cubic Y2O3 (space group Ia-3), Ca on Y's site next to a vacancy of O, charge 0, spin 1/2, on the Y site with 6 O at a mean 2.28 Å, about C1 symmetry, nucleus: Y with 5 O at 2.22 to 2.30 Å, with the most spin; PBEsol on HSE06 geometries (remark: the isotropic part lacks core polarization); isotropic ⁸⁹Y hyperfine coupling a: -70.3 MHz; axial ⁸⁹Y hyperfine coupling b (A∥ = a + 2b): -6.14 MHz